DFT results

Crystal  Space group  Case  Theory  Result
trigonal MoSe₃TeV  P3m1, #156  -  rMS-RPBEl  density of electronic states g(E) within roughly 0.4 eV on either side of the Fermi level 0.308 states/eV per atom; spin polarisation of the electronic states near the Fermi level -9.69 %; highest spin moment of any atom 1.115 μB
orthorhombic CN₄V₂W₃  Amm2, #38  -  HISS  density of electronic states g(E) within roughly 0.4 eV on either side of the Fermi level 0.300 states/eV per atom
tetragonal ordered Hf₀.₅Zr₀.₂₅Ti₀.₂₅N  P4/mmm, #123  carbon-on-nitrogen substitution (next to 4 Hf and 2 Zr), substitution level 1/16  DFT-PBEsol  density of electronic states g(E) within roughly 0.4 eV on either side of the Fermi level 0.371 states/eV per atom
Sr2RuGaN  P4/mmm  neutral Sr vacancy, 30-atom cell  TASK  density of electronic states g(E) within roughly 0.4 eV on either side of the Fermi level 0.423 states/eV per atom